Calculated properties

HSE06 with spin–orbit coupling run on Mg2C3 (space group C2/m), holes finished: Seebeck coefficient at 600 K (doping 1e+18 per cm³) = 706 μV/K, Seebeck coefficient at 600 K (doping 1e+19 per cm³) = 508 μV/K, Seebeck coefficient at 600 K (doping 1e+20 per cm³) = 316 μV/K, Seebeck coefficient at 600 K (doping 1e+21 per cm³) = 169 μV/K
r2SCAN run on Ca2MgWO6 (space group P21/c) finished: electron Frohlich coupling = 3.47, electron polaron binding = 278 meV, electron polaron mass = 3.8 m_e, mean longitudinal polar phonon = 76 meV
r2SCAN run on MgZn₂P₂ (space group P-3m1) finished: mean phonon frequency (Mg) = 172 cm-1, mean phonon frequency (Zn) = 137 cm-1, mean phonon frequency (P) = 260 cm-1
r2SCAN run on filled skutterudite BaRu₄P₁₂ finished: plasma energy = 1.7 eV, root mean square Fermi speed = 0.31 ×10⁶ m/s, states of both spins at Fermi level = 0.19 per eV per atom, electron phonon coupling lambda = 0.23, transport electron phonon coupling = 0.25, phonon energy below which half of the transport coupling lies = 32 meV
r2SCAN with spin–orbit coupling run on Ga₂Te₃ (space group Cc), n-type conduction (remark: The undoped crystal's own electrons and holes change the coefficient by 10 μV/K or more up to 10¹⁸ per cm³ at 900 K, and the second set's often at heavier doping and lower temperature too. Those values hang on the gap, and on giving electrons and holes the same relaxation time. r2SCAN usually makes a gap too narrow. HSE06 gives these bands a gap of 1.15 eV) finished: Seebeck coefficient at 600 K (doping 1e+18 per cm³) = -586 μV/K, Seebeck coefficient at 600 K (doping 1e+19 per cm³) = -390 μV/K, Seebeck coefficient at 600 K (doping 1e+20 per cm³) = -213 μV/K, Seebeck coefficient at 600 K (doping 1e+21 per cm³) = -91 μV/K
HSE06 with spin–orbit coupling run on Cu₂HgSiSeS₃ (space group Cm), n-type conduction finished: highest power factor over relaxation time (with a coefficient of at least 100 microvolt per K, 300 K) = 1.8 ×10¹⁰ W/(m K² s), highest power factor over relaxation time (with a coefficient of at least 100 microvolt per K, 600 K) = 5.3 ×10¹⁰ W/(m K² s), highest power factor over relaxation time (with a coefficient of at least 100 microvolt per K, 900 K) = 27 ×10¹⁰ W/(m K² s)
r2SCAN+U run on MgFeGeO4 (space group Imma), at 300 K finished: cubic forces at classical thermal displacements percent of harmonic = 17, four phonon percent of heat carrying phonons scattering = 3, tunnelling percent of conductivity = 2
r2SCAN run on ReGaSi (space group P4/nmm), for T = 300 K finished: lattice thermal conductivity = 15 W/(m K), isotopically pure lattice thermal conductivity = 15 W/(m K), lattice thermal conductivity in 100 nm grains = 10 W/(m K), lattice thermal diffusivity = 5.6 mm²/s, isochoric heat capacity = 2.71 MJ/(m³ K), heat capacity weighted anharmonic linewidth percent of frequency = 0.65
r2SCAN run on HgCd3Te4 (space group I-42m) finished: powder d = 114 pm/V, largest d with pump and harmonic polarised alike = 156 pm/V, Miller ratio = 0.250 pm/V
r2SCAN run on Sc₂MoO₆ (space group P4₂/mnm) finished: electronic permittivity = 5.66, ionic permittivity = 46.8, refractive index = 2.38, birefringence = 0.096, reflectance below the gap = 0.166, electronic polarisability = 15.3 Å³ per formula unit
r2SCAN run on YO2 (space group P-1), at 300 K finished: cubic forces at classical thermal displacements percent of harmonic = 16, four phonon percent of heat carrying phonons scattering = 14, tunnelling percent of conductivity = 6
r2SCAN+U and HSE06 run on gillespite-type BaCrSi₄O₁₀ finished: highest polar longitudinal frequency = 1285 cm-1
r2SCAN run on half-Heusler VRuSb (space group F-43m) finished: rms displacement along one axis at 0 K (V) = 0.041 Å, rms displacement along one axis at 0 K (Ru) = 0.033 Å, rms displacement along one axis at 0 K (Sb) = 0.033 Å
r2SCAN run on Sr6ZrO8 (space group Fm-3m) finished: highest phonon frequency = 571 cm-1, mean phonon frequency = 257 cm-1, Debye temperature of the mean phonon frequency = 494 K, widest phonon gap = 44 cm-1, zero point energy = 47.9 meV/atom, isochoric specific heat at 298 K = 0.434 J/(g K)
HSE06 with spin–orbit coupling run on cubic ZrO₂ (space group Fm-3m), hole carriers finished: Seebeck coefficient at 300 K (doping 1e+18 per cm³) = 623 μV/K, Seebeck coefficient at 300 K (doping 1e+19 per cm³) = 425 μV/K, Seebeck coefficient at 300 K (doping 1e+20 per cm³) = 233 μV/K, Seebeck coefficient at 300 K (doping 1e+21 per cm³) = 82 μV/K
r2SCAN run on Zn₅Se₄S (space group P3m1) (remark: signs depend on the cell's orientation) finished: Pockels coefficient (r33) = 2.46 pm/V, Pockels coefficient (r13) = -1.13 pm/V, Pockels coefficient (r51) = -1.08 pm/V, Pockels coefficient (r22) = 0.03 pm/V